Calculated properties

Formula, Space group, Case, Theory, "Nearest-neighbor distance of Cd at the dislocation core, charge state -1 [Å]", Löwdin atomic charge of Cd at the dislocation core (defect charge state -1) [e], Lowest-energy site to core center distance (q = -1) [Å], "Voronoi excess volume, before segregation, of its most favourable core site at charge -1 [%]"
aluminium antimonide, F-43m, "Al-site Cd in the core of the 30° Al-core Shockley partial, Burgers vector 1/6⟨112⟩, line along ⟨110⟩, glide plane (111), core structure: glide set, with its core atoms paired along the line, one defect per 17.5 Å of line", r2SCAN, 2.80, 1.19, 3.8, 4.5